First-principles data

tetragonal Pu2Ni2Sn(100) (P4/mbm, No. 127), 3.5 Å film by PBEsol+SOC (remark: not the ground state) → workfunction 2.97 eV
tetragonal HfTiCu (P4/mmm, No. 123) by HISS → near-Fermi-level density of states (DOS, window half-width ≈ 0.2 eV) 0.361 states/eV per atom
tetragonal Ta4NbGe3(100) (I4/mcm, No. 140), 10.1 Å film by r²SCAN → near-Fermi-level density of states (DOS, window half-width ≈ 0.2 eV) 0.720 states/eV per atom
monoclinic Au5Sn2Sb2 (C2/m, No. 12) by N12 → near-Fermi-level density of states (DOS, window half-width ≈ 0.2 eV) 0.390 states/eV per atom
TiPt2Al4 (R-3m), (10-11) surface, 10.9 Å film by r²SCAN → surface formation energy 1.87 J m⁻²
monoclinic Mg2TaN3(010) (C2/m, No. 12), 9.2 Å film by HSE06 → electron affinity (EA) 3.59 eV
monoclinic Au4In3Sb (Cm, No. 8) by RPA@r2SCAN (remark: doubtful: it includes the strain energy of another functional's geometry) → excess enthalpy over a mechanical mixture of P21/m AuSb and P21/m AuIn 10.25 meV atom⁻¹
HfTi3As2P2 (P3m1), (11-20) surface, 5.3 Å film by HSE06 → calculated band gap 0.00 eV